First-principles data

cubic copper (Cu) [Fm-3m], free-standing 1.14 nm thick (110) film, 9-atomic-layer slab, ordered N adsorption on the top side at a coverage of 5.5 × 10¹⁴ atoms/cm² by PBEsol on rescaled r²SCAN geometries -> N(EF) per atom of the conductor 0.378 states/(eV atom)
α-quartz silica [P3221], F_i–S_O, minimum-energy configuration at every charge state by HSE (remark: the supercell may bias an open shell's anisotropy; it may have changed its form; not checked against measurements) -> (0/-1) charge transition level above the VBM at +2% biaxial strain in the (001) plane 3.666 eV
β-gallium oxide, V_O–S_O, charge +1, spin 1/2, on the O site with 3 Ga at a mean 1.91 Å and the O site with 3 Ga at a mean 1.91 Å, about C1 symmetry, nucleus: Ga with 5 O at 1.93 to 2.09 Å and 1 S at 2.37 Å, 4.5 Å from the atom with the most spin by HSE (remark: this charge is never the stable one; the isotropic part lacks core polarization) -> gallium-69 hyperfine parameter along the principal axis of weakest coupling 114 MHz, intermediate-magnitude principal value of the ⁶⁹Ga hyperfine tensor 115 MHz, gallium-69 hyperfine parameter along the principal axis of strongest coupling 127 MHz
amorphous 1:3:2 indium-gallium-zinc oxide, O atom (neighbours Ga at 1.84 Å (which has 4 O), Zn at 1.90 Å (4 O), Zn at 1.91 Å (4 O); 3.25 Å from the defect) at an O vacancy (charge 0; the missing O was bonded to 2 In and 1 Ga; nearest metals In at 1.3 Å, In at 1.8 Å, Ga at 2.9 Å, Zn at 3.3 Å and Zn at 3.5 Å) by HSE06 ΔSCF on r²SCAN geometries (remark: not checked against measurements; a learned potential made the glass) -> core-electron binding energy shift ΔCEBE of O 1s from the O mean in the defect-free film -0.15 eV
hexagonal hafnium diboride (HfB2) [P6/mmm], AlB2-type crystal, [2-1-10] tensile test, cell otherwise free to relax by GGA-PBEsol (remark: past the first instability in r2SCAN) -> true tensile stress σ at ε = 12.5% 50.3 GPa, true tensile stress σ at ε = 15% 55.8 GPa, true tensile stress σ at ε = 17.5% 59.8 GPa, true tensile stress σ at ε = 20% 62.8 GPa, true tensile stress σ at ε = 22.5% 64.5 GPa, true tensile stress σ at ε = 25% 65.0 GPa
first intermediate in the aqueous cleavage of the Ge-Ge bond of Ge(GeH3)(OH)2-GeH3 (a cluster model of germanium) by water, 4 further explicit waters, in pure water, associative path; at this point: adduct by B3LYP-D4/C-PCM -> d(Ge–Ge) for the bond to the leaving group 2.447 Å
ceria (CeO2), V_O defect, total spin moment of 0 μB in the +2 charge state and 1 μB in the +1 charge state by HISS -> ΔQ (+2/+1) 1.47 amu^½ Å, largest atom displacement on changing charge state, +2/+1 0.13 Å
bare Mo(110), reacted AlH3(NMe3) (split into C3H11AlN (on Mo) and H (on Mo)), coverage 0.89 per nm² by r²SCAN on r²SCAN+rVV10 geometries (remark: other products may be lower) -> Φ (with adsorbate) 2.65 eV
amorphous Si3N4 with 4.3 NH2 and 4.3 NH per nm², etch step (*N)2(*NH)SiF + HF(g) → (*N)2SiF2 + *NH2 (HF breaking the Si-N back bond (to *NH)), at the Si that starts bonded to F at 1.61, N at 1.70, N at 1.78 and N at 1.82 Å, whose 1.70 Å bond breaks, 1.16 nm² cell by HSE06-D3(BJ)//r²SCAN+rVV10 (remark: not checked against measurements; a proton is already shared or passed in the adsorbed state; one patch of a glass that a learned potential made; one site of one small amorphous model; the surface is metastable, as it has a lower form) -> ΔE_ads prior to reaction (< 0 when bound) -0.71 eV
gaseous GaMe2F, name: fluorodimethylgallium by binary-encounter-Bethe (BEB) theory on G0W0 levels//ωB97X-D3(BJ) (remark: this method missed its lab check) -> peak total electron-impact ionisation cross-section 10.3 Å²
clean Si(100)-p(2×2) with buckled dimers, O atom (bonded to Mo, and to Si of the surface; O-Mo 1.89 Å, O-surface Si 1.68 Å) of intact adsorbed MoO2Cl2, coverage = 0.85/nm2 by r²SCAN ΔSCF on r²SCAN+rVV10 geometries (remark: not checked against measurements; at best metastable, as a reacted form is lower) -> O 1s binding-energy shift excluding final-state relaxation, relative to O bound to Mo in gaseous MoO2Cl2 -0.23 eV
the reaction Ta(HN(CH3)2)(N(CH3)2)3N* → Ta(N(CH3)2)3N* + HN(CH3)2* on N-terminated ε-TaN(10-11) by RPBE//rev-vdW-DF2 (remark: this method puts whole depositions too far uphill) -> reaction energy with each species adsorbed separately -2.27 eV